Calculated properties

Crystal	Space group	Case	Theory	Result
MgLiSn	No. 216	uniaxial [111] strain of +3%, laterally clamped	GGA-PBEsol	density of states within about 0.2 eV of the Fermi level 0.443 states/eV per atom; mean Fermi velocity 8.165 10⁵ m/s; energy relative to the unstrained cell 2.717 meV/atom
CoAg	Cmmm	-	GGA-PBEsol	density of states within about 0.2 eV of the Fermi level 1.150 states/eV per atom; mean Fermi velocity 3.161 10⁵ m/s; spin polarisation near the Fermi level -74.87 %; largest spin moment on one atom 1.839 μB
Mn$_2$Co$_4$GeSb	No. 166	-	rVV10	density of states within about 0.2 eV of the Fermi level 0.280 states/eV per atom; spin polarisation near the Fermi level 90.61 %; largest spin moment on one atom 3.221 μB
WN	No. 186	-	SCAN	density of states within about 0.2 eV of the Fermi level 0.659 states/eV per atom; mean Fermi velocity 4.182 10⁵ m/s